Relaxed structures from a DFT study of interstitial H at the (10-12) twin boundary in WC-type TaN

They can include metastable forms and reference structures, such as a clean host or a free molecule. Learned potentials proposed many of the starting structures, and made any amorphous part.

A periodic cell (HN88Ta88), relaxed in r2SCAN with the first 24 atoms held:
177
Lattice="5.873 5.8473 0 -5.873 5.8473 0 0 0 28.5803" pbc="T T T"
N 0 0.458 0.198
Ta -4.405 4.554 0.207
Ta -1.468 4.554 0.207
Ta 1.468 4.554 0.207
Ta 4.405 4.554 0.207
N -2.937 6.305 0.198
N 0 6.305 0.198
N 2.937 6.305 0.198
N -2.936 3.952 1.612
N 0 3.952 1.612
N 2.936 3.952 1.612
N 0 9.799 1.612
Ta 0 1.854 1.79
Ta -2.937 7.701 1.79
Ta 0 7.701 1.79
Ta 2.937 7.701 1.79
N -4.405 5.144 26.833
N -1.468 5.144 26.833
N 1.468 5.143 26.833
N 4.405 5.144 26.833
Ta -4.405 7.285 27.566
Ta -1.468 7.285 27.566
Ta 1.468 7.285 27.566
Ta 4.405 7.285 27.566
N -4.405 6.336 2.82
N -1.468 6.336 2.82
N 1.468 6.337 2.82
N 4.405 6.336 2.82
Ta -1.468 4.136 3.146
Ta 1.468 4.136 3.146
Ta -1.468 9.984 3.145
Ta 1.468 9.984 3.146
N 0 2.695 4.004
N -2.937 8.542 4.004
N 0 8.542 4.004
N 2.936 8.542 4.004
Ta 0 0.529 4.38
Ta -2.936 6.376 4.38
Ta 0 6.376 4.38
Ta 2.937 6.376 4.38
N -4.405 4.92 5.239
N -1.469 4.92 5.239
N 1.468 4.92 5.238
N 4.405 4.92 5.239
Ta -1.468 2.74 5.655
Ta 1.468 2.74 5.654
Ta -1.468 8.587 5.655
Ta 1.468 8.587 5.655
N 0 1.287 6.493
N -2.937 7.134 6.493
N 0 7.135 6.493
N 2.936 7.135 6.493
Ta -2.937 4.954 6.905
Ta 0 4.955 6.903
Ta 2.936 4.955 6.903
Ta 0 10.801 6.905
N 1.468 3.505 7.749
N -1.47 3.505 7.751
N -1.467 9.352 7.751
N 1.468 9.352 7.753
Ta -4.405 7.168 8.159
Ta -1.468 7.169 8.159
Ta 1.468 7.17 8.159
Ta 4.404 7.169 8.159
N -2.938 5.718 9
N 0 5.719 8.998
N 2.936 5.719 8.998
N 0.001 11.565 9
Ta -2.938 3.531 9.425
Ta -0.001 3.532 9.419
Ta 2.936 3.532 9.419
Ta 0 9.379 9.425
N 1.468 2.09 10.25
N -1.473 2.091 10.252
N -1.464 7.938 10.252
N 1.468 7.94 10.257
Ta -4.405 5.742 10.664
Ta -1.469 5.742 10.658
Ta 1.468 5.744 10.657
Ta 4.405 5.742 10.658
N 0.001 4.303 11.533
N 2.935 4.303 11.533
N -2.938 4.31 11.55
N 0 10.157 11.55
Ta -0.01 2.131 11.938
Ta -2.927 7.978 11.938
Ta 0.003 7.985 11.961
Ta 2.933 7.985 11.96
N -1.466 6.542 12.539
N 1.468 6.543 12.538
N 4.401 6.543 12.539
N -4.405 6.555 12.544
Ta -4.406 4.419 13.298
Ta -1.452 4.398 13.274
Ta 1.468 4.394 13.264
Ta 4.387 4.4 13.274
Ta -4.405 7.297 14.426
N -2.936 5.383 14.498
N 0 5.387 14.494
N 2.935 5.388 14.495
Ta -1.479 7.121 14.494
Ta 1.468 7.116 14.498
Ta 4.415 7.123 14.494
N -0.002 11.231 14.498
N 0 1.902 15.908
N -2.938 7.749 15.908
N -0.008 7.706 15.902
N 2.943 7.706 15.903
Ta -2.894 3.931 16.067
Ta 0.004 3.999 16.082
Ta 2.932 3.998 16.082
Ta -0.043 9.778 16.067
H -4.405 5.892 16.233
N -4.405 5.283 17.083
N -1.47 5.349 17.111
N 4.406 5.349 17.111
N 1.468 5.356 17.118
Ta -1.461 1.703 17.438
Ta 1.468 7.547 17.435
Ta -1.477 7.551 17.438
Ta 1.468 1.759 17.452
N -2.931 3.151 18.284
N 0.006 3.155 18.304
N 2.93 3.154 18.304
N -0.006 8.998 18.284
Ta -2.92 5.317 18.682
Ta -0.001 5.317 18.677
Ta 2.936 5.317 18.677
Ta -0.018 11.164 18.682
N -4.405 6.775 19.531
N -1.471 6.767 19.531
N 1.468 6.775 19.53
N 4.407 6.767 19.531
Ta -1.467 3.106 19.95
Ta -1.47 8.953 19.949
Ta 1.468 8.956 19.941
Ta 1.468 3.109 19.959
N -2.937 4.557 20.782
N -0.001 4.559 20.789
N 2.937 4.559 20.789
N -0.001 10.405 20.782
Ta 0.001 0.892 21.2
Ta -2.938 6.739 21.2
Ta 0 6.74 21.199
Ta 2.936 6.74 21.199
N -1.469 2.34 22.044
N 1.468 2.34 22.047
N -1.468 8.187 22.044
N 1.468 8.189 22.041
Ta -4.405 4.523 22.453
Ta -1.468 4.523 22.454
Ta 1.468 4.525 22.456
Ta 4.405 4.523 22.454
N 0 0.125 23.292
N -2.937 5.973 23.292
N 0 5.974 23.293
N 2.937 5.974 23.292
Ta 0 2.313 23.718
Ta -2.936 8.16 23.718
Ta 0 8.161 23.717
Ta 2.936 8.161 23.717
N -1.469 3.752 24.546
N 1.468 3.753 24.547
N -1.468 9.6 24.546
N 1.468 9.6 24.545
Ta -4.405 5.947 24.954
Ta -1.468 5.947 24.954
Ta 1.468 5.948 24.954
Ta 4.405 5.947 24.954
N 0 1.537 25.831
N -2.937 7.384 25.831
N 0 7.384 25.831
N 2.936 7.384 25.831
Ta -2.937 3.707 26.249
Ta 0 3.707 26.249
Ta 2.937 3.707 26.249
Ta 0 9.555 26.249

A periodic cell (HN88Ta88), relaxed in r2SCAN with the first 24 atoms held:
177
Lattice="5.873 5.8473 0 -5.873 5.8473 0 0 0 28.5803" pbc="T T T"
N 0 0.458 0.198
Ta -4.405 4.554 0.207
Ta -1.468 4.554 0.207
Ta 1.468 4.554 0.207
Ta 4.405 4.554 0.207
N -2.937 6.305 0.198
N 0 6.305 0.198
N 2.937 6.305 0.198
N -2.936 3.952 1.612
N 0 3.952 1.612
N 2.936 3.952 1.612
N 0 9.799 1.612
Ta 0 1.854 1.79
Ta -2.937 7.701 1.79
Ta 0 7.701 1.79
Ta 2.937 7.701 1.79
N -4.405 5.144 26.833
N -1.468 5.144 26.833
N 1.468 5.143 26.833
N 4.405 5.144 26.833
Ta -4.405 7.285 27.566
Ta -1.468 7.285 27.566
Ta 1.468 7.285 27.566
Ta 4.405 7.285 27.566
N -4.405 6.334 2.82
N -1.468 6.334 2.819
N 1.468 6.334 2.819
N 4.405 6.334 2.82
Ta -1.468 4.134 3.145
Ta 1.468 4.134 3.145
Ta -1.468 9.981 3.145
Ta 1.468 9.981 3.145
N 0 2.692 4.003
N -2.936 8.539 4.003
N 0 8.539 4.004
N 2.936 8.539 4.003
Ta 0 0.525 4.378
Ta -2.936 6.373 4.378
Ta 0 6.374 4.378
Ta 2.937 6.373 4.378
N -4.406 4.916 5.239
N -1.47 4.916 5.237
N 1.469 4.916 5.237
N 4.405 4.916 5.239
Ta -1.469 2.735 5.652
Ta 1.469 2.735 5.652
Ta -1.468 8.583 5.653
Ta 1.468 8.583 5.653
N 0 1.282 6.493
N -2.937 7.129 6.493
N 0 7.13 6.495
N 2.937 7.129 6.493
Ta -2.938 4.949 6.9
Ta 0 4.948 6.897
Ta 2.938 4.949 6.9
Ta 0 10.797 6.904
N -1.468 3.499 7.748
N 1.467 3.499 7.748
N -1.467 9.347 7.752
N 1.466 9.347 7.752
Ta -4.408 7.165 8.158
Ta -1.471 7.164 8.156
Ta 1.47 7.164 8.156
Ta 4.407 7.165 8.158
N -2.941 5.715 9.001
N 0 5.697 8.968
N 2.94 5.715 9.001
N 0 11.564 9.001
Ta -2.939 3.527 9.417
Ta 0 3.529 9.418
Ta 2.937 3.527 9.417
Ta -0.001 9.379 9.428
N -1.499 7.957 10.239
N 1.498 7.957 10.239
N -1.466 2.092 10.253
N 1.465 2.092 10.253
Ta -1.52 5.716 10.648
Ta 1.518 5.716 10.648
Ta -4.414 5.745 10.666
Ta 4.412 5.745 10.666
H -0.001 6.589 10.907
N -2.943 4.307 11.535
N 0 4.303 11.529
N 2.942 4.307 11.535
N 0 10.139 11.558
Ta -0.001 2.139 11.96
Ta -2.942 7.983 11.952
Ta -0.001 8.001 11.978
Ta 2.94 7.983 11.952
N -4.405 6.553 12.547
N -1.488 6.556 12.548
N 1.486 6.556 12.548
N 4.403 6.553 12.547
Ta -4.391 4.426 13.291
Ta -1.455 4.413 13.281
Ta 1.454 4.413 13.281
Ta 4.389 4.425 13.29
N -2.933 5.405 14.503
N -0.001 5.411 14.509
N 2.932 5.405 14.503
Ta -1.471 7.146 14.512
Ta 1.469 7.147 14.512
Ta 4.407 7.149 14.506
Ta -4.409 7.15 14.505
N -0.001 11.251 14.491
N -0.001 1.905 15.908
N -2.937 7.752 15.908
N -0.001 7.754 15.908
N 2.935 7.752 15.908
Ta -2.936 4.005 16.087
Ta -0.001 4.006 16.088
Ta 2.934 4.005 16.087
Ta -0.001 9.853 16.085
N -4.405 5.367 17.116
N -1.469 5.368 17.119
N 1.467 5.368 17.119
N 4.404 5.367 17.116
Ta -1.469 1.72 17.442
Ta 1.467 1.72 17.442
Ta -1.47 7.568 17.443
Ta 1.468 7.568 17.443
N -2.937 3.16 18.3
N -0.001 3.16 18.301
N 2.936 3.16 18.3
N -0.001 9.007 18.3
Ta -2.938 5.326 18.677
Ta -0.001 5.326 18.678
Ta 2.936 5.326 18.677
Ta -0.001 11.173 18.676
N -4.405 6.78 19.534
N -1.469 6.78 19.535
N 1.468 6.78 19.535
N 4.404 6.78 19.534
Ta -1.469 3.113 19.951
Ta 1.467 3.113 19.951
Ta -1.469 8.96 19.951
Ta 1.468 8.96 19.951
N -2.937 4.564 20.789
N 0 4.564 20.789
N 2.936 4.564 20.789
N 0 10.411 20.789
Ta 0 0.896 21.2
Ta -2.937 6.744 21.201
Ta 0 6.744 21.201
Ta 2.936 6.744 21.201
N -1.468 2.344 22.047
N 1.468 2.344 22.047
N -1.468 8.191 22.047
N 1.468 8.192 22.047
Ta -4.405 4.527 22.455
Ta -1.469 4.527 22.455
Ta 1.468 4.527 22.455
Ta 4.405 4.527 22.455
N 0 0.129 23.295
N -2.937 5.976 23.295
N 0 5.976 23.295
N 2.936 5.976 23.295
Ta 0 2.316 23.718
Ta -2.937 8.163 23.718
Ta 0 8.163 23.719
Ta 2.936 8.163 23.718
N -1.469 3.754 24.548
N 1.468 3.754 24.548
N -1.469 9.601 24.548
N 1.468 9.602 24.548
Ta -4.405 5.949 24.955
Ta -1.468 5.949 24.955
Ta 1.468 5.949 24.955
Ta 4.405 5.949 24.955
N 0 1.537 25.833
N -2.937 7.385 25.833
N 0 7.385 25.833
N 2.936 7.385 25.833
Ta -2.937 3.708 26.25
Ta 0 3.708 26.25
Ta 2.937 3.708 26.25
Ta 0 9.555 26.25

A slab (HN88Ta88, net moment 2.5 μB), relaxed in r2SCAN with the first 24 atoms held:
177
Lattice="5.873 5.8473 0 -5.873 5.8473 0 0 0 40.48" pbc="T T F"
N -4.404 5.223 18.305
N -1.467 5.223 18.305
N 1.469 5.222 18.305
N 4.405 5.223 18.305
Ta -1.467 1.519 19.036
Ta 1.469 1.519 19.036
Ta -1.468 7.366 19.036
Ta 1.469 7.366 19.036
N 0.001 0.54 20.251
Ta -4.404 4.637 20.262
Ta -1.467 4.637 20.262
Ta 1.469 4.637 20.262
Ta 4.405 4.637 20.262
N -2.936 6.387 20.251
N 0.001 6.387 20.251
N 2.937 6.387 20.251
N -2.936 4.034 21.664
N 0.001 4.033 21.664
N 2.937 4.034 21.664
N 0.001 9.881 21.664
Ta 0.001 1.935 21.844
Ta -2.936 7.782 21.844
Ta 0.001 7.782 21.844
Ta 2.937 7.782 21.844
H -0.002 6.089 5.195
Ta -4.4 6.186 6.496
Ta -1.454 6.211 6.491
Ta 1.45 6.21 6.491
Ta 4.396 6.186 6.496
N -0.001 1.785 7.308
N -2.934 7.628 7.309
N -0.001 7.643 7.318
N 2.932 7.628 7.309
Ta -0.002 3.949 7.622
Ta -2.932 3.96 7.604
Ta 2.928 3.96 7.604
Ta -0.002 9.81 7.607
N -4.403 5.427 8.484
N -1.468 5.425 8.483
N 1.464 5.425 8.483
N 4.4 5.428 8.484
Ta -1.472 1.763 8.913
Ta 1.469 1.764 8.913
Ta -1.471 7.614 8.916
Ta 1.468 7.614 8.916
N -2.938 3.221 9.748
N -0.001 3.224 9.746
N 2.935 3.221 9.748
N -0.001 9.071 9.749
Ta -2.938 5.388 10.15
Ta 2.935 5.388 10.15
Ta -0.001 5.391 10.152
Ta -0.002 11.236 10.15
N -4.406 6.839 11.008
N -1.47 6.839 11.007
N 1.467 6.839 11.007
N 4.403 6.839 11.007
Ta -1.47 3.183 11.417
Ta 1.467 3.183 11.417
Ta -1.469 9.031 11.418
Ta 1.467 9.031 11.418
N -2.937 4.628 12.252
N -0.001 4.628 12.252
N 2.935 4.628 12.252
N -0.001 10.476 12.252
Ta -0.001 0.968 12.67
Ta -2.937 6.815 12.67
Ta -0.001 6.815 12.671
Ta 2.936 6.815 12.67
N -1.469 2.416 13.511
N 1.468 2.416 13.511
N -1.469 8.264 13.511
N 1.468 8.264 13.511
Ta -4.405 4.6 13.925
Ta -1.469 4.599 13.925
Ta 1.468 4.599 13.925
Ta 4.404 4.6 13.925
N 0 0.202 14.76
N -2.937 6.049 14.761
N 0 6.049 14.761
N 2.936 6.049 14.761
Ta 0 2.39 15.188
Ta -2.937 8.238 15.188
Ta 0 8.238 15.188
Ta 2.936 8.238 15.188
N -1.468 3.83 16.015
N 1.468 3.83 16.015
N -1.468 9.678 16.015
N 1.468 9.678 16.015
Ta -4.405 6.025 16.425
Ta -1.468 6.025 16.425
Ta 1.468 6.025 16.425
Ta 4.405 6.025 16.425
N 0 1.615 17.3
N -2.936 7.463 17.3
N 0 7.463 17.3
N 2.937 7.463 17.3
Ta -2.936 3.787 17.72
Ta 0 3.787 17.719
Ta 2.937 3.787 17.719
Ta 0 9.635 17.72
N -4.404 6.42 22.874
N -1.468 6.42 22.874
N 1.469 6.42 22.874
N 4.405 6.42 22.874
Ta -1.468 4.22 23.2
Ta 1.469 4.22 23.2
Ta -1.468 10.067 23.2
Ta 1.469 10.067 23.2
N 0.001 2.779 24.055
N -2.936 8.627 24.055
N 0.001 8.627 24.055
N 2.937 8.627 24.055
Ta 0.001 0.613 24.435
Ta -2.936 6.46 24.435
Ta 0.001 6.46 24.435
Ta 2.937 6.46 24.435
N -4.404 5.005 25.288
N -1.468 5.005 25.288
N 1.469 5.005 25.288
N 4.405 5.005 25.288
Ta -1.468 2.826 25.711
Ta 1.469 2.826 25.711
Ta -1.468 8.673 25.711
Ta 1.469 8.673 25.711
N 0.001 1.375 26.541
N -2.936 7.222 26.541
N 0.001 7.222 26.541
N 2.937 7.222 26.541
Ta -2.936 5.042 26.962
Ta 0.001 5.042 26.962
Ta 2.937 5.042 26.962
Ta 0.001 10.889 26.962
N -1.468 3.596 27.801
N 1.469 3.596 27.801
N -1.468 9.443 27.801
N 1.469 9.443 27.801
Ta -4.404 7.259 28.217
Ta -1.468 7.259 28.217
Ta 1.469 7.259 28.217
Ta 4.405 7.259 28.217
N -2.936 5.813 29.03
N 0.001 5.813 29.03
N 2.937 5.813 29.03
N 0.001 11.66 29.03
Ta -2.936 3.615 29.486
Ta 0.001 3.615 29.486
Ta 2.937 3.615 29.486
Ta 0.001 9.462 29.486
N -1.467 2.186 30.337
N 1.469 2.186 30.337
N -1.467 8.034 30.337
N 1.469 8.033 30.337
Ta -4.404 5.858 30.701
Ta -1.468 5.858 30.701
Ta 1.469 5.858 30.701
Ta 4.405 5.858 30.701
N -2.936 4.421 31.467
N 0.001 4.421 31.467
N 2.937 4.421 31.467
N 0.001 10.268 31.467
Ta 0 2.183 32.093
Ta -2.936 8.03 32.093
Ta 0 8.03 32.093
Ta 2.937 8.03 32.093
N -4.404 6.61 32.694
N -1.468 6.61 32.694
N 1.469 6.609 32.694
N 4.405 6.61 32.694
Ta -4.405 4.514 33.213
Ta -1.468 4.514 33.213
Ta 1.468 4.514 33.213
Ta 4.405 4.514 33.213
N -2.936 3.551 33.978
N 0 3.553 33.979
N 2.937 3.553 33.979
N 0 9.399 33.978

A slab (HN88Ta88, net moment 3.9 μB), relaxed in r2SCAN with the first 24 atoms held:
177
Lattice="5.873 5.8473 0 -5.873 5.8473 0 0 0 40.48" pbc="T T F"
N -4.404 5.223 18.305
N -1.467 5.223 18.305
N 1.469 5.222 18.305
N 4.405 5.223 18.305
Ta -1.467 1.519 19.036
Ta 1.469 1.519 19.036
Ta -1.468 7.366 19.036
Ta 1.469 7.366 19.036
N 0.001 0.54 20.251
Ta -4.404 4.637 20.262
Ta -1.467 4.637 20.262
Ta 1.469 4.637 20.262
Ta 4.405 4.637 20.262
N -2.936 6.387 20.251
N 0.001 6.387 20.251
N 2.937 6.387 20.251
N -2.936 4.034 21.664
N 0.001 4.033 21.664
N 2.937 4.034 21.664
N 0.001 9.881 21.664
Ta 0.001 1.935 21.844
Ta -2.936 7.782 21.844
Ta 0.001 7.782 21.844
Ta 2.937 7.782 21.844
H 1.469 4.266 6.249
Ta -4.404 6.176 6.495
Ta -1.476 6.195 6.495
Ta 1.469 6.244 6.502
Ta 4.415 6.195 6.495
N -0.001 1.777 7.307
N -2.934 7.624 7.307
N 0 7.641 7.307
N 2.938 7.641 7.307
Ta -0.022 3.943 7.618
Ta 2.96 3.943 7.618
Ta -2.936 3.956 7.615
Ta 0 9.804 7.615
N -4.404 5.425 8.485
N -1.473 5.425 8.481
N 1.469 5.419 8.466
N 4.411 5.425 8.481
Ta -1.471 1.763 8.915
Ta 1.469 1.763 8.911
Ta -1.465 7.611 8.914
Ta 1.469 7.609 8.92
N -0.005 3.219 9.739
N 2.942 3.219 9.739
N -2.938 3.22 9.75
N 0.002 9.068 9.75
Ta -0.001 5.387 10.149
Ta 2.938 5.387 10.149
Ta -2.937 5.387 10.154
Ta 0.001 11.234 10.154
N -4.404 6.839 11.004
N -1.467 6.837 11.005
N 1.469 6.834 11.005
N 4.405 6.837 11.005
Ta -1.469 3.182 11.419
Ta 1.469 3.182 11.415
Ta -1.467 9.029 11.419
Ta 1.469 9.029 11.42
N 0.001 4.627 12.249
N 2.937 4.626 12.249
N -2.936 4.627 12.252
N 0.001 10.475 12.252
Ta 0.001 0.967 12.671
Ta -2.936 6.814 12.671
Ta 0.001 6.813 12.671
Ta 2.937 6.813 12.671
N -1.468 2.415 13.51
N 1.469 2.416 13.508
N -1.468 8.262 13.51
N 1.469 8.262 13.511
Ta -4.404 4.599 13.926
Ta -1.468 4.599 13.925
Ta 1.469 4.599 13.924
Ta 4.406 4.599 13.925
N 0.001 0.202 14.759
N -2.936 6.049 14.759
N 0.001 6.049 14.759
N 2.937 6.049 14.759
Ta 0.001 2.39 15.188
Ta -2.936 8.237 15.188
Ta 0.001 8.237 15.188
Ta 2.937 8.237 15.188
N -1.468 3.83 16.014
N 1.469 3.83 16.014
N -1.468 9.677 16.014
N 1.469 9.677 16.015
Ta -4.404 6.025 16.425
Ta -1.467 6.025 16.425
Ta 1.469 6.025 16.425
Ta 4.405 6.025 16.425
N 0.001 1.615 17.298
N -2.936 7.463 17.298
N 0.001 7.463 17.299
N 2.937 7.463 17.299
Ta -2.936 3.787 17.719
Ta 0.001 3.787 17.719
Ta 2.937 3.787 17.719
Ta 0.001 9.635 17.719
N -4.404 6.42 22.874
N -1.468 6.42 22.874
N 1.469 6.42 22.874
N 4.405 6.42 22.874
Ta -1.468 4.219 23.2
Ta 1.469 4.22 23.2
Ta -1.468 10.067 23.2
Ta 1.469 10.067 23.2
N 0.001 2.779 24.055
N -2.936 8.627 24.055
N 0.001 8.627 24.055
N 2.937 8.627 24.055
Ta 0.001 0.613 24.435
Ta -2.936 6.46 24.435
Ta 0.001 6.46 24.435
Ta 2.937 6.46 24.435
N -4.404 5.005 25.288
N -1.468 5.005 25.288
N 1.469 5.005 25.288
N 4.405 5.005 25.288
Ta -1.468 2.826 25.711
Ta 1.469 2.826 25.711
Ta -1.468 8.673 25.711
Ta 1.469 8.673 25.711
N 0.001 1.374 26.54
N -2.936 7.222 26.54
N 0.001 7.222 26.54
N 2.937 7.222 26.54
Ta -2.936 5.042 26.962
Ta 0.001 5.042 26.962
Ta 2.937 5.042 26.962
Ta 0.001 10.889 26.962
N -1.468 3.596 27.801
N 1.469 3.596 27.801
N -1.468 9.443 27.801
N 1.469 9.443 27.801
Ta -4.404 7.259 28.217
Ta -1.467 7.259 28.217
Ta 1.469 7.259 28.217
Ta 4.405 7.259 28.217
N -2.936 5.813 29.03
N 0.001 5.813 29.03
N 2.937 5.813 29.03
N 0.001 11.66 29.03
Ta -2.936 3.615 29.486
Ta 0.001 3.615 29.486
Ta 2.937 3.615 29.486
Ta 0.001 9.462 29.486
N -1.467 2.186 30.337
N 1.469 2.186 30.337
N -1.467 8.033 30.337
N 1.469 8.033 30.337
Ta -4.404 5.858 30.701
Ta -1.468 5.858 30.701
Ta 1.469 5.858 30.701
Ta 4.405 5.858 30.701
N -2.936 4.421 31.467
N 0.001 4.421 31.467
N 2.937 4.421 31.467
N 0.001 10.268 31.467
Ta 0 2.182 32.093
Ta -2.936 8.03 32.093
Ta 0 8.03 32.093
Ta 2.937 8.03 32.093
N -4.404 6.61 32.694
N -1.468 6.61 32.694
N 1.469 6.61 32.694
N 4.405 6.61 32.694
Ta -4.404 4.514 33.213
Ta -1.468 4.514 33.213
Ta 1.469 4.514 33.213
Ta 4.405 4.514 33.213
N -2.936 3.552 33.978
N 0.001 3.552 33.978
N 2.937 3.552 33.978
N 0 9.399 33.978

A slab (HN88Ta88, net moment 2.5 μB), relaxed in r2SCAN with the first 24 atoms held:
177
Lattice="5.873 5.8473 0 -5.873 5.8473 0 0 0 40.48" pbc="T T F"
N -4.404 5.223 18.305
N -1.467 5.223 18.305
N 1.469 5.222 18.305
N 4.405 5.223 18.305
Ta -1.467 1.519 19.036
Ta 1.469 1.519 19.036
Ta -1.468 7.366 19.036
Ta 1.469 7.366 19.036
N 0.001 0.54 20.251
Ta -4.404 4.637 20.262
Ta -1.467 4.637 20.262
Ta 1.469 4.637 20.262
Ta 4.405 4.637 20.262
N -2.936 6.387 20.251
N 0.001 6.387 20.251
N 2.937 6.387 20.251
N -2.936 4.034 21.664
N 0.001 4.033 21.664
N 2.937 4.034 21.664
N 0.001 9.881 21.664
Ta 0.001 1.935 21.844
Ta -2.936 7.782 21.844
Ta 0.001 7.782 21.844
Ta 2.937 7.782 21.844
H 0.001 0.24 5.196
Ta -4.421 6.21 6.491
Ta -1.475 6.186 6.496
Ta 1.476 6.186 6.496
Ta 4.422 6.21 6.491
N 0.001 1.796 7.319
N -2.939 7.628 7.309
N 0.001 7.632 7.308
N 2.941 7.628 7.309
Ta -2.943 3.96 7.604
Ta 0 3.963 7.607
Ta 2.943 3.96 7.604
Ta 0 9.797 7.622
N -4.407 5.425 8.483
N -1.472 5.427 8.484
N 1.472 5.427 8.484
N 4.408 5.425 8.483
Ta -1.469 1.766 8.916
Ta 1.469 1.766 8.916
Ta -1.47 7.611 8.913
Ta 1.471 7.611 8.914
N -2.936 3.221 9.748
N 0 3.223 9.749
N 2.937 3.221 9.748
N 0 9.071 9.746
Ta -2.937 5.388 10.15
Ta 2.937 5.388 10.15
Ta 0 5.389 10.151
Ta 0 11.238 10.152
N -4.404 6.839 11.008
N -1.468 6.839 11.008
N 1.468 6.839 11.008
N 4.404 6.839 11.008
Ta -1.468 3.183 11.418
Ta 1.469 3.183 11.418
Ta -1.468 9.03 11.417
Ta 1.469 9.03 11.417
N -2.936 4.628 12.252
N 0 4.629 12.252
N 2.937 4.628 12.252
N 0 10.476 12.252
Ta 0 0.967 12.671
Ta -2.936 6.815 12.67
Ta 0 6.815 12.67
Ta 2.937 6.815 12.671
N -1.468 2.416 13.511
N 1.469 2.416 13.511
N -1.468 8.263 13.511
N 1.469 8.263 13.511
Ta -4.404 4.599 13.925
Ta -1.468 4.599 13.925
Ta 1.469 4.6 13.925
Ta 4.405 4.599 13.925
N 0.001 0.202 14.761
N -2.936 6.049 14.761
N 0 6.05 14.761
N 2.937 6.049 14.761
Ta 0.001 2.391 15.188
Ta -2.936 8.238 15.188
Ta 0.001 8.238 15.188
Ta 2.937 8.238 15.188
N -1.468 3.83 16.015
N 1.469 3.83 16.015
N -1.468 9.678 16.015
N 1.469 9.678 16.015
Ta -4.404 6.025 16.425
Ta -1.468 6.026 16.425
Ta 1.469 6.025 16.425
Ta 4.405 6.025 16.425
N 0 1.615 17.3
N -2.936 7.463 17.3
N 0.001 7.463 17.3
N 2.937 7.463 17.3
Ta -2.936 3.787 17.719
Ta 0.001 3.787 17.719
Ta 2.937 3.787 17.719
Ta 0.001 9.635 17.719
N -4.404 6.42 22.874
N -1.468 6.42 22.874
N 1.469 6.42 22.874
N 4.405 6.42 22.874
Ta -1.468 4.22 23.2
Ta 1.469 4.22 23.2
Ta -1.468 10.067 23.2
Ta 1.469 10.067 23.2
N 0.001 2.779 24.055
N -2.936 8.627 24.055
N 0.001 8.627 24.055
N 2.937 8.627 24.055
Ta 0.001 0.613 24.435
Ta -2.936 6.46 24.435
Ta 0.001 6.46 24.435
Ta 2.937 6.46 24.435
N -4.404 5.005 25.288
N -1.468 5.005 25.288
N 1.469 5.005 25.288
N 4.405 5.005 25.288
Ta -1.468 2.826 25.711
Ta 1.469 2.826 25.711
Ta -1.468 8.673 25.711
Ta 1.469 8.673 25.711
N 0.001 1.375 26.541
N -2.936 7.222 26.541
N 0.001 7.222 26.541
N 2.937 7.222 26.541
Ta -2.936 5.042 26.962
Ta 0.001 5.042 26.962
Ta 2.937 5.042 26.962
Ta 0.001 10.889 26.962
N -1.468 3.596 27.801
N 1.469 3.596 27.801
N -1.468 9.443 27.801
N 1.469 9.443 27.801
Ta -4.404 7.259 28.217
Ta -1.468 7.259 28.217
Ta 1.469 7.259 28.217
Ta 4.405 7.259 28.217
N -2.936 5.813 29.03
N 0.001 5.813 29.03
N 2.937 5.813 29.03
N 0.001 11.66 29.03
Ta -2.936 3.615 29.486
Ta 0.001 3.615 29.486
Ta 2.937 3.615 29.486
Ta 0.001 9.462 29.486
N -1.467 2.186 30.337
N 1.469 2.186 30.337
N -1.467 8.034 30.337
N 1.469 8.034 30.337
Ta -4.404 5.858 30.701
Ta -1.468 5.858 30.701
Ta 1.469 5.858 30.701
Ta 4.405 5.858 30.701
N -2.936 4.421 31.467
N 0.001 4.421 31.467
N 2.937 4.421 31.467
N 0.001 10.269 31.467
Ta 0 2.183 32.093
Ta -2.936 8.03 32.093
Ta 0 8.03 32.093
Ta 2.937 8.03 32.093
N -4.404 6.61 32.694
N -1.468 6.61 32.694
N 1.469 6.61 32.694
N 4.405 6.61 32.694
Ta -4.405 4.514 33.213
Ta -1.468 4.514 33.213
Ta 1.469 4.514 33.213
Ta 4.405 4.514 33.213
N -2.936 3.552 33.978
N 0 3.552 33.978
N 2.937 3.552 33.978
N 0 9.399 33.978
